First-principles data

CaPt₂Zn (space group C2/m)
functional: r²SCAN
cell length a: 9.608 Å
unit cell dimension b: 5.547 Å
unit-cell parameter c: 8.690 Å

TiAl₂ (space group Pmmn), (010) surface plane, film thickness 9.4 Å
functional: LDA
remark: doubtful: it includes the strain energy of another functional's geometry
surface formation energy: 1.81 J m⁻²

La₃RuSn (space group P2₁/m), (010) surface plane, film thickness 7.2 Å
functional: vdW-DF-C09
work function Φ: 1.70 eV

Sn2O3 (space group R-3), sheet, 2 layers
functional: LDA
calculated E_g^dir: 2.798 eV

Mg₂NiSi (space group P6₃/mmc), (112̄0) surface plane, film thickness 6.1 Å
functional: LDA
work function Φ: 4.06 eV

Nb₅Pt₄Cu (space group P4/mmm)
functional: r²SCAN
cell length a: 2.798 Å
unit-cell parameter c: 20.32 Å

YMn₂B₂ (space group I4/mmm), C_B defect, 1/10 substitution
functional: MACE-MPA-0 (machine-learned potential)
energy of substitution: -0.12 eV

Cs2Na2Tl2BiSb (space group Pm)
functional: HSE06
D_calc: 5.291 g cm⁻³
mean nearest-neighbor separation: 3.335 Å
Bi–neighbour distance averaged over the 6 closest atoms: 3.242 Å
Sb–neighbour distance averaged over the 6 closest atoms: 3.196 Å

CuInSnTe₃Se (space group P1)
functional: PET-MAD-S 1.6+D3(BJ) (machine-learned potential)
mean atomic volume: 30.7 Å³ per atom

NbTi₃Si₃Ge (space group Pm)
functional: HISS
density of states N(E) averaged over approximately E_F ± 0.4 eV: 0.362 states/eV per atom

Rb₂AgCl₇ (space group C2/m), (010) surface plane, film thickness 10.3 Å
functional: HSE06
calculated E_g^dir: 1.669 eV

iron(II) sulphate (space group Pmn2₁)
functional: HISS
remark: not the ground state
total magnetic moment per atom: 0.67 μ_B/atom